Simulation summary

CaF$_{2}$ (111), reaction Ca* + PMe3(g) → Ca(PMe3)* at a top Ca atom (originally bonded to 7 F), lateral cell area of 1.52 nm² by RPBE//r²SCAN+rVV10 (remark: not checked against measurements) -> reaction energy of the ligand's uptake -0.07 eV
neutral aqueous hydrolysis of Si(OSiH$_{3}$)(OH)$_{2}$–OSiH$_{3}$ (a cluster mimicking SiO$_{2}$) at the Si–O bond, microsolvated by 6 additional waters, in pure water, associative channel by ωB97M-V/SMD//B3LYP-D4 (remark: this method missed its lab check) -> gas-phase electronic part of the Gibbs energy barrier at 25 °C -9.9 kJ/mol, continuum solvation part of the Gibbs energy barrier at 25 °C 17.5 kJ/mol, zero-point part of the Gibbs energy barrier at 25 °C 8.5 kJ/mol, thermal enthalpy part of the Gibbs energy barrier at 25 °C -7.3 kJ/mol, entropic (-TΔS) part of the Gibbs energy barrier at 25 °C 68.1 kJ/mol
the aqueous cleavage of the Si-O bond of Si(OH)3-OGe(OH)3 (a cluster model of SiGe's oxide) by HF with HCl, 3 further explicit waters, etchant at 1 mol/L, its parts already together, associative path by r²SCAN-D4/SMD//B3LYP-D4 (remark: this method missed its lab check) -> Gibbs energy of the product complex relative to the separated reactants (25 °C) -11.2 kJ/mol
amorphous SiBCN with 8% H (modelled as Si28B24N54C8H10), reaction B-C + HBr → B-Br + H-C of one molecule with one B-C bond, at one 1.55 Å bond picked as typical, with the attacked B bonded to 2 N and 1 C, and the leaving C to 2 B and 2 Si at angles of 99°, 111° and 118° to the bond by r²SCAN+rVV10 (remark: the glass is a bond-switching model; this glass's gap and easiest reactions may be those of defects; the molecule splits at another bond first) -> zero-point correction to the reaction energy (from the free gas and the empty glass) 0.16 eV
reaction Al(C$_{2}$H$_{5}$)$_{2}$Br* → Al(C$_{2}$H$_{5}$)$_{2}$* + Br* on Al-terminated D023-ZrAl$_{3}$(110) by RPBE//rev-vdW-DF2 (remark: a reactant or product has no intact minimum) -> activation barrier from the adsorbed reactant 0.01 eV, energy of the transition state relative to the gas-phase reactant -0.52 eV
HfZrO4 [Pc], W on Hf's site next to interstitial O, polar orthorhombic phase, Hf and Zr in alternate (001) planes, charge -2, spin 1, about C1 symmetry, nucleus: O with 3 Zr at 2.07 to 2.87 Å, 1 Hf at 2.08 Å and 2 O at 2.29 to 2.37 Å, part of the defect, 3.17 Å from the atom with the most spin by DD-PBE0 on HSE06 geometries -> isotropic ¹⁷O hyperfine coupling a 0.17 MHz, axial ¹⁷O hyperfine coupling b (A∥ = a + 2b) -0.26 MHz, quadrupole coupling eQVzz/h of ¹⁷O 1.78 MHz, net spin on the atom (in its Voronoi cell) 0.005 electrons
Ir(111) covered by a quarter monolayer of fcc-hollow O in a (2×2) structure, band of the antisymmetric C-H stretch of CH3 bonded to Pt (6 modes per cell) at the reacting site after the step Pt(MeCp)Me3 → C9H15Pt* + H* (Pt(MeCp)Me3 dissociates at a C-H bond of the ring's methyl), lateral cell size 1.0 nm² by DFT (PBEsol) (remark: not checked against measurements; the product may have lower forms) -> infrared intensity (per cell, field normal to the surface) 32 km/mol
clean bixbyite In$_{2}$O$_{3}$(111), band of the Hf-Cl stretch of Cl bonded to Hf (mixed with the In-O stretch of O bonded to Hf and two In; the higher in wavenumber of 2 such; one mode per cell) at the reacting site after the step HfCl4 → HfCl3* + Cl*, lateral cell size 1.8 nm² by rev-vdW-DF2 (remark: such values missed their lab check in r2SCAN+rVV10; the product may have lower forms) -> harmonic wavenumber 374 cm-1
amorphous In-Ga oxide (In:Ga = 2:1), Ga atom (neighbours O at 1.85, 1.87, 2.03 and 2.08 Å; H at 1.80 Å; nearest metal In at 3.20 Å; 1.8 Å from the defect) at an O vacancy holding one H (charge -1; as H on metal; the missing O was bonded to 2 In and 1 Ga; nearest metals Ga at 1.9 Å, In at 2.2 Å, In at 2.3 Å, In at 3.0 Å and In at 3.6 Å) by LAK ΔSCF on r²SCAN geometries (remark: not checked against measurements; a learned potential made the glass; it may ionize in a larger cell; metals trap two of the electrons, and in HSE06 such forms are almost never as stable as charge +1; includes a lasting rearrangement of the glass; without the cell's charged background, about 0.2 eV higher per unit of positive charge) -> core-level Ga 2p binding-energy shift (relative to its element's mean in the defect-free film) 0.50 eV
CHCN* → CH* + CN* on Co/Si-terminated CoSi$_{2}$(110) by r²SCAN+rVV10//rev-vdW-DF2 (remark: the same calculation in rev-vdW-DF2 missed its lab check; the barrier may be too low, as DFT didn't follow the whole path) -> activation barrier from the adsorbed reactant 1.36 eV
the gas-phase dissociation Pd(NH2)(acac) → Pd(NH2) + acac, acac: acetylacetonato by r²SCAN-D4//ωB97X-D3(BJ) (remark: not checked against measurements) -> bond dissociation energy at 0 K 3.20 eV
glassy HfOF$_{2}$, reaction Hf(HCOO)3* + F* → Hf vacancy + HfF(HCOO)3(g) at a top Hf atom (originally bonded to 6 F), lateral cell area of 1.39 nm² by rev-vdW-DF2//r²SCAN+rVV10 (remark: not checked against measurements; one site of one small amorphous model) -> desorption energy of the etch product 3.29 eV
OH/H-terminated Si$_{0.5}$Ge$_{0.5}$(100) (OH on Si and H on Ge of each dimer, alternating sides along the row), C atom (in CO; bonded to O, and to Si and Ge of the surface) of reacted CO (inserted into a surface Ge-Si bond), surface coverage 0.82 nm⁻² by r²SCAN ΔSCF on r²SCAN+rVV10 geometries (remark: not checked against measurements; one random arrangement of the alloy; other products may be lower) -> initial-state part of the C 1s shift (relative to C bonded to O in gaseous CO) -0.69 eV
orthorhombic Hf0.5Zr0.5O2(100) on amorphous Al2O3, interstitial O (charge +2; spin moment 2 μB; 0.6 Å into the amorphous Al2O3 from the interface; nearest its centre are O at 0.0 Å, O at 1.2 Å and O at 2.2 Å) in a stack by PBEsol on HSE06 geometries (remark: atoms' shifts narrowly missed their lab check; one small model of the interface; the alloy is an ordered stand-in; a lower structure may be missing) -> initial-state O 1s binding-energy shift caused by the defect (one atom 1.2 Å from the defect's centre) 5.35 eV, initial-state O 1s binding-energy shift caused by the defect (one atom 2.2 Å from the defect's centre) 0.73 eV, initial-state Al 2p binding-energy shift caused by the defect (one atom 2.2 Å from the defect's centre) 0.44 eV, initial-state O 1s binding-energy shift caused by the defect (one atom 2.4 Å from the defect's centre) 0.53 eV, initial-state O 1s binding-energy shift caused by the defect (one atom 2.5 Å from the defect's centre) 0.24 eV, initial-state O 1s binding-energy shift caused by the defect (one atom 2.6 Å from the defect's centre) 0.34 eV
amorphous gallium-zinc oxide (1:5 Ga:Zn), Zn atom (neighbours O at 1.93, 1.99 and 2.13 Å; H at 1.61 Å; nearest metal Ga at 2.69 Å; 1.61 Å from the defect) at an O vacancy holding one H (charge -1; as H on metal; the missing O was bonded to 1 Ga and 3 Zn; nearest metals Ga at 1.6 Å, Zn at 1.8 Å, Zn at 2.1 Å, Zn at 2.7 Å and Ga at 3.2 Å) by LAK ΔSCF on r²SCAN geometries (remark: not checked against measurements; a learned potential made the glass; metals trap two of the electrons, and in HSE06 such forms are almost never as stable as charge +1; without the cell's charged background, about 0.2 eV higher per unit of positive charge) -> core-level Zn 2p binding-energy shift (relative to its element's mean in the defect-free film) 0.34 eV
amorphous indium-gallium oxide (1:2 In:Ga), O atom (bonded to 2 Ga; to 1 In and 2 Ga without the defect; 3.69 Å from the defect) at an O vacancy holding one H (charge +1; as H on metal; the missing O was bonded to 2 In and 1 Ga; nearest metals Ga at 1.9 Å, In at 2.7 Å, Ga at 3.0 Å, Ga at 3.2 Å and In at 3.2 Å) by HSE06 on r²SCAN geometries (remark: such values missed their lab check; a learned potential made the glass) -> quadrupole coupling C_Q of ¹⁷O 4.33 MHz